DFT results

We ran GGA-PBEsol on Sc2NiBi [Amm2] and found that its density of states within about 0.2 eV of the Fermi energy is 0.621 states/eV per atom, its mean Fermi velocity ⟨vF⟩ is 2.857 10⁵ m/s, its modulus of rigidity (Hill average) is 43.45 GPa, its Young's modulus (Voigt–Reuss–Hill average) is 111.7 GPa, its Hill-averaged Poisson ratio is 0.285 and its longitudinal acoustic velocity (polycrystalline average) is 4.469 km/s.
We ran r²SCAN on ordered Hf0.5Ti0.5Ru [Fm-3m] (+1.2% biaxial strain in the (001) plane) and found that its density of states within about 0.2 eV of the Fermi energy is 0.191 states/eV per atom, its strain energy per atom is 6.585 meV atom⁻¹ and its average of the two in-plane principal stresses (tension taken as positive) is 5.510 GPa.
We ran r²SCAN on ordered InP0.4As0.6 [I-4m2] and found that its atomic volume is 27.4 Å³ per atom.
We ran GGA-PBEsol on GaAl3P2Sb2 [P-4m2] (+1% uniaxial strain along [001]) and found that its atomic volume is 24.4 Å³ per atom.